Simulation summary

When diffusion of subsurface H toward the Ni/Si-terminated NiSi(010) surface (axes b < a < c, the most weakly bound atom of an adsorbed layer of 10.4 H atoms/nm² (6 per cell), with the others left on the surface, from its most stable site 2.15 to 4.3 Å deep to that up to 2.15 Å deep) is calculated with r2SCAN+rVV10 on rescaled rev-vdW-DF2 geometries (remark: not checked against measurements; not the effective barrier, as the route passes a lower minimum that would trap the atom), the saddle-point energy relative to the initial site, ZPE not included is 0.20 eV.